First-principles data

formula & space group & case & experimental value & theory & calculated band gap [eV] \\
\hline
ZrNi4Ag & F-43m & +2.4% biaxial strain in the (001) plane & - & r²SCAN & 0.0 \\
Ag1 C1 Ir1 Sr2 & No. 123 & - & - & MS0 & 0.0 \\
Cu2 In2 S5 Zn1 & No. 8 & - & - & r²SCAN+D3(BJ)-ATM & 0.4 \\
ordered Ga$_{0.75}$Al$_{0.25}$As$_{0.25}$Sb$_{0.75}$ & No. 156 & [11$\bar{2}$0] axis strained uniaxially by -1% & - & PBEsol & 0.0 \\
Nb2 Rh1 V1 & No. 123 & - & - & WC & 0.0 \\
Br2 I1 Lu1 & No. 63 & - & - & PBEsol & 2.4 \\
delta′-NbN & No. 194 & - & NbN (δ, cubic, Fm-3m): band gap = 0 eV (a metal, no gap) & BEEF-vdW & 0.0 \\
Mg1 Sb2 Sr2 & No. 36 & [001] axis strained uniaxially by -1.6% & - & DD-r²SCANH & 1.7 \\
MgZr2Rh & P4mm & at 1.5 GPa & - & PBEsol & 0.0 \\
CdSnP$_{2}$ chalcopyrite & - & - & band gap = 1.2 eV & DD-RSH-CAM & 1.1 \\
ordered ZnS$_{0.5}$Se$_{0.5}$ & No. 115 & - & - & HSE12 & 3.0 \\
Pt1 Se1 Te1 & No. 164 & [1$\bar{1}$00] axis strained uniaxially by -1.5% & - & vdW-DF-cx & 0.0 \\
ilmenite-type ZnTiO$_{3}$ & - & - & band gap = 3.1 eV & PBEsol+DMFT & 4.0 \\
ordered Mg$_{0.75}$Zn$_{0.25}$O & No. 12 & -0.75% equibiaxial strain in (100) & - & OFR2 & 3.5 \\
Mg2Cd4S3Se3 & P3m1 & +2% biaxial strain in the (0001) plane & - & r²SCAN0 & 3.0 \\
Na1 Rh1 S1 Se1 & No. 160 & - & - & DD-r²SCANH & 1.4 \\
HfSeH2 & R3m & -1.5% biaxial strain in the (0001) plane & - & WC & 0.3 \\
ordered Ge$_{0.5}$Si$_{0.5}$C & No. 160 & applied [1$\bar{1}$00]–[0001] shear of +3.6% & - & PBEsol & 0.0 \\
ordered BiTa$_{0.5}$Nb$_{0.5}$O$_{4}$ & No. 3 & - & - & HSE06 & 3.5 \\
Cs1 F1 H2 Sr1 & No. 123 & - & - & optB88-vdW & 2.8 \\
Nb1 Te2 & No. 194 & - & Nb1 Te2 (phase not stated): band gap = 0 eV (metallic, no gap) & HSE06+D3(BJ) & 0.0 \\
Sc2HfGa5 & I4mm & - & - & r²SCAN & 0.0 \\
Li2SiO3 & Cmc21 & - & - & DSH & 9.5 \\
Ca1 Cu1 F1 Te1 & No. 129 & +0.75% equibiaxial strain in (001) & - & PBEsol & 1.7 \\